Computed values

gallium mononitride (P6_3mc, #186), N knock-on, wurtzite phase, primary knock-on atom with 4 Ga nearest neighbors, 192-atom simulation cell, T = 0 K, initial velocity along [0.11 0.08 -0.19 -1], 10° from the vector to a nearest neighbor, aimed 0.3 Å wide of the Ga atom 1.9 Å ahead by r2SCAN molecular dynamics → farthest excursion of the struck atom (after a recoil of 11.9 eV) 1.31 Å, farthest excursion of the struck atom (after a recoil of 14.3 eV) 1.38 Å, farthest excursion of the struck atom (after a recoil of 17.2 eV) 1.43 Å, farthest excursion of the struck atom (after a recoil of 20.6 eV) 1.52 Å, farthest excursion of the struck atom (after a recoil of 24.8 eV) 1.85 Å, farthest excursion of the struck atom (after a recoil of 29.7 eV) 3.19 Å